First-principles data

Crystal & Space group & Theory & Result \\
\hline
C$_{15}$H$_{12}$Br$_2$N$_2$O$_3$ & Cc & r2SCAN+rVV10 & atomic volume 10.6 Å3/atom \\
Cr$_3$BO$_6$ & Pnma & r2SCAN+U & Curie-Weiss temperature θ$_{CW}$ -112 K \\
K$_2$Th$_2$PuTe$_6$ & C2/m & r2SCAN+rVV10 & magnetization 0.16 T; spin polarization at the Fermi level 92 % \\
Cr$_2$TeSe$_2$ & Immm & r2SCAN meta-GGA & real part of the dielectric function at 633 nm 5.9; absorptive part ε$_2$ of the complex permittivity for 633 nm light 10 \\
K3Cu2PuCl9 & C2/m & r2SCAN+U+rVV10 & μ_Cu -0.20 Bohr magnetons; μ_Pu 4.34 Bohr magnetons \\
Zr$_3$CuC & Cmcm & r2SCAN meta-GGA & interband ε$_2$ at 0.5 eV 55; interband ε$_2$ at 0.75 eV 40; interband ε$_2$ at 1 eV 34; interband ε$_2$ at 1.25 eV 32; interband ε$_2$ at 1.5 eV 26; interband ε$_2$ at 2 eV 13 \\
Co$_2$NiZnN & P4/mmm & r2SCAN meta-GGA & principal component of the electric field gradient at the cobalt site -3.06 ×10²¹ V/m²; EFG asymmetry parameter η at the Co site 0.76; absolute value of the nuclear quadrupole coupling constant of cobalt 31.1 MHz; highest NQR transition frequency for Co 6.25 MHz; principal component of the electric field gradient at the nickel site 3.46 ×10²¹ V/m²; EFG asymmetry parameter η at the Ni site 0.00 \\
MgAg$_4$In & C2/m & r2SCAN meta-GGA & principal component of the electric field gradient at the magnesium site -0.43 ×10²¹ V/m²; EFG asymmetry parameter η at the Mg site 0.72; absolute value of the nuclear quadrupole coupling constant of magnesium 2.07 MHz; highest NQR transition frequency for Mg 0.573 MHz; principal component of the electric field gradient at the indium site 2.28 ×10²¹ V/m²; EFG asymmetry parameter η at the In site 0.79 \\
CaMgCu$_{17}$ & R3m & r2SCAN meta-GGA & DOS at E$_F$ 0.31 per eV per atom \\
CuGa2O(SeO3)3 & Pmna & r2SCAN+U & 3d orbital population per Cu atom (occupied states) 9.2; mean energy of the filled copper 3d states measured from the valence band edge -3.33 eV; 4s orbital population per Ga atom (occupied states) 0.5; mean energy of the filled gallium 4s states measured from the valence band edge -6.35 eV; 4p orbital population per Ga atom (occupied states) 0.8; mean energy of the filled gallium 4p states measured from the valence band edge -4.35 eV \\
SrSb & P-62m & r2SCAN+rVV10 & real part of the dielectric function at 633 nm 3.5; absorptive part ε$_2$ of the complex permittivity for 633 nm light 15 \\
Ba$_2$LaAg & P4mm & r2SCAN meta-GGA & 5p orbital population per Ba atom (occupied states) 6.0; DOS-weighted average of E − E$_F$ over occupied Ba 5p states -14.47 eV; 5d orbital population per La atom (occupied states) 2.6; DOS-weighted average of E − E$_F$ over occupied La 5d states -1.01 eV; 4f orbital population per La atom (occupied states) 0.1; DOS-weighted average of E − E$_F$ over occupied La 4f states -1.04 eV \\